{"compound": "amorphous InGaZnO4 (cooled at 3 K/ps)", "system": "Ga atom (bonded to 4 O; 2.40 Å from the defect) at interstitial H (charge +1; as a hydroxyl; nearest metals Ga at 2.4 Å, In at 2.6 Å, Zn at 2.7 Å, Zn at 2.7 Å and Ga at 2.9 Å)", "method": "r²SCAN", "remark": "such values missed their lab check; a learned potential made the glass; the sign means little, as η is near 1", "quadrupole interaction constant C_Q of the ⁷¹Ga nucleus [MHz]": -18.1, "quadrupole asymmetry parameter η": 0.90}